Calculated properties

Formula & Case & Functional & Remark & Result \\
\hline
amorphous SiO$_{2}$ with a surface F coverage of 4.1 nm⁻² & etch step (*O)3SiF + HF(g) → (*O)2SiF2 + *OH (HF breaking the Si-O back bond), at the Si that starts bonded to F at 1.56, O at 1.61, O at 1.62 and O at 1.64 Å, whose 1.64 Å bond breaks, 1.45 nm² cell & transition-state theory on r²SCAN+rVV10 & this method missed its lab check on barriers; one patch of a glass that a learned potential made; one site of one small amorphous model; the surface is metastable, as it has a lower form & log₁₀ of the barrier-crossing rate (s⁻¹ per free site) from the gas phase at 25 °C and 1 Torr -12.4; log₁₀ of the barrier-crossing rate (s⁻¹ per free site) from the gas phase at 250 °C and 1 Torr -6.1; log₁₀ of the barrier-crossing rate (s⁻¹ per free site) from the gas phase at 600 °C and 1 Torr -2.6; decadic logarithm of the barrier-crossing rate constant in s⁻¹ from the adsorbed state at 25 °C -7.9; decadic logarithm of the barrier-crossing rate constant in s⁻¹ from the adsorbed state at 250 °C 0.4; decadic logarithm of the barrier-crossing rate constant in s⁻¹ from the adsorbed state at 600 °C 4.8 \\
Ge(111) with one H on each top Ge atom & etch step (*Ge)3GeBr + HF(g) → (*Ge)2GeBrF + *GeH (HF breaking the Ge-Ge back bond), 1.25 nm² cell & transition-state theory on ωB97M-V//r²SCAN+rVV10 & r2SCAN+rVV10 missed its lab check on barriers & log10 r (r in s⁻¹ per free site) from the gas phase at 1 Torr, 25 °C -33.1; log10 r (r in s⁻¹ per free site) from the gas phase at 1 Torr, 250 °C -17.6; log10 r (r in s⁻¹ per free site) from the gas phase at 1 Torr, 600 °C -9.2; common logarithm of the elementary-step rate constant in s⁻¹ at 25 °C, referenced to the adsorbed state -27.6; common logarithm of the elementary-step rate constant in s⁻¹ at 250 °C, referenced to the adsorbed state -10.6 \\
H-saturated Si(100)-2×1 (two H per dimer, one on each Si) & reaction Si-H* + AlMe2Cl → Si-Me* + AlHMeCl (ligand's swap with surface hydrogen), 1.18 nm² cell & transition-state theory on HSE06-D3(BJ)//r²SCAN+rVV10 with a ωB97M-V cluster correction & not checked against measurements & log10 of the barrier-crossing rate in s⁻¹ per vacant site from the gas phase at 100 °C and 1 Torr -8.9; log10 of the barrier-crossing rate in s⁻¹ per vacant site from the gas phase at 200 °C and 1 Torr -7.1; log10 of the barrier-crossing rate in s⁻¹ per vacant site from the gas phase at 300 °C and 1 Torr -5.9; log10 of the barrier-crossing rate in s⁻¹ per vacant site from the gas phase at 400 °C and 1 Torr -5.0; decadic logarithm of the unimolecular rate constant (s⁻¹) for reaction of the adsorbed complex at 100 °C -5.1; decadic logarithm of the unimolecular rate constant (s⁻¹) for reaction of the adsorbed complex at 200 °C -1.7 \\